First-principles data

Task: estimate the HSE06 result for the point defect As$_{Si}$ in β-Si$_{3}$N$_{4}$ (charge 0, spin 1/2, about Cs symmetry, nucleus: N with 2 Si at 1.75 Å and 1 As at 1.85 Å, 1.85 Å from the atom with the most spin) (remark: this charge is never the stable one).
Answer: principal component of A(¹⁴N) with the smallest absolute value 6.63 MHz, intermediate-magnitude principal value of the ¹⁴N hyperfine tensor 6.89 MHz, largest-magnitude principal value of the ¹⁴N hyperfine tensor 11.4 MHz and core-polarization correction to the ¹⁴N Fermi-contact hyperfine coupling -1.02 MHz